Crystal	Space group	Case	Method	Remark	Result
zinc indium gallium oxide (ZnInGaO$_4$)	R3m, no. 160	vanadium atom occupying a Zn lattice site, defect formation energy minimized over growth conditions	r²SCAN with HSE06 band edges	further charges may be stable	E$_f$(q = +3, E$_F$ = E$_{VBM}$) -7.03 eV; E$_f$(q = +2, E$_F$ = E$_{VBM}$) -5.08 eV; E$_f$(q = +1, E$_F$ = E$_{VBM}$) -2.69 eV
Bi3InO6	R-3	Pb on Bi's site, in the growth that favours it most	r²SCAN with HSE06 band edges	-	E$_f$(q = +1, E$_F$ = E$_{VBM}$) -0.46 eV